First-principles data

## PtCu2Al2 (space group P3m1), neutral Al vacancy (8-fold site), 30-atom cell
r²SCAN-L results
density of states within about 0.4 eV of the Fermi energy: 0.350 states/eV per atom

## BaMg<sub>2</sub>AgZn (space group I4mm, tetragonal), (100) slab, 4.6 Å thick
HISS results
remark: doubtful: it includes the strain energy of another functional's geometry
E<sub>surf</sub>: 0.6 J/m²

## In<sub>3</sub>GaAl<sub>4</sub>As<sub>8</sub> (space group Pm, monoclinic), neutral As monovacancy (site 8 of 8), 32 atoms per supercell, pure elements as reference
HSE06 results
remark: doubtful: it includes the strain energy of another functional's geometry
E<sub>f</sub>: 3.4 eV

## AuPb<sub>3</sub> (space group I-42m, tetragonal), (110) slab, 8.5 Å thick
HSE06 results
remark: doubtful
density of states within about 0.2 eV of the Fermi energy: 0.498 states/eV per atom

## ordered Sn<sub>0.4375</sub>Ge<sub>0.375</sub>Si<sub>0.1875</sub> (space group Pm, monoclinic), neutral Sn-on-Si antisite defect (site 1 of 3), 32 atoms per supercell, pure elements as reference
r²SCAN+rVV10 results
E<sub>f</sub>: -0.1 eV

## Mg<sub>3</sub>Pd<sub>4</sub>Al<sub>2</sub> (space group P-3m1, trigonal), neutral Mg monovacancy (8-fold site), 36-atom simulation cell
HSE06 results
density of states within about 0.4 eV of the Fermi energy: 0.337 states/eV per atom

## Pt<sub>2</sub>PdTeSe<sub>5</sub> (space group Cm, monoclinic)
r²SCAN+D3(BJ) results
mean separation ⟨d⟩ between tellurium and its 3 closest neighbors: 2.649 Å
mean separation ⟨d⟩ between selenium and its 3 closest neighbors: 2.532 Å

## PdGeS<sub>3</sub>, Fe substitutional on Pd in a sheet, substituted fraction x = 1/4
HSE03 results
remark: doubtful
calculated largest energy gap near the Fermi level: 1.120 eV
M<sub>tot</sub> per cell: 2 Bohr magnetons
maximum local spin moment: 1.998 Bohr magnetons